Computed values

Task: estimate the HSE06 ΔSCF on r2SCAN+rVV10 geometries result for a surface In atom (bonded to 4 O, and to N of the adsorbate; 1.0 Å below the adsorbate-free surface's top heavy atom) beside intact adsorbed In(NMe2)3 on pristine surface of amorphous InGaZnO4 (adsorbed at a surface density of 0.86 × 10¹⁴ per cm²) (remark: its lab check passed, but had no case like this; one small patch, and a learned potential made the glass; its calibration, in a metal, may not carry over).
Answer: In 3d5/2 core-electron binding energy (CEBE) from the adsorbate-free substrate's vacuum level on a scale anchored to one measured line 450.32 eV

Q: What does PBEsol ΔSCF on r2SCAN+rVV10 geometries give for a surface In atom (bonded to 5 O, and to O of the adsorbate; 0.9 Å below the adsorbate-free surface's top heavy atom; one of 2 alike) beside reacted acetylacetone (enol) (split into C5H7O2 (on In) and H (on O)) on bare bixbyite In2O3(111) (coverage 0.56 per nm²) (remark: its calibration, in a metal, may not carry over; other products may be lower)?
A: The In 3d5/2 core-electron binding energy (CEBE) from the adsorbate-free substrate's vacuum level on a scale anchored to one measured line is 449.44 eV.